Computed values

Formula  Space group  Theory  Result
Sr2PdWO6  P21/c  r2SCAN+rVV10  magnetic moment per atom 0.0 Bohr magnetons per atom
MoOCl2  C2/m  r2SCAN+rVV10  maximum local magnetic moment 0.33 μ_B; magnetization 0.00 T; Fermi-level spin polarization magnitude 0.0 %; energy change from FM to the most stable non-FM ordering -4 meV per magnetic atom
MgThS3  Pnma  r²SCAN  magnetic moment per atom 0.0 Bohr magnetons per atom
TlYCdTe3  R3m  HSE06  calculated Eg 1.4 eV